DFT results

compound, space group, case, method, surface energy [J/m²]
ZrGeSi, Cmcm, (151) surface, r²SCAN, 1.4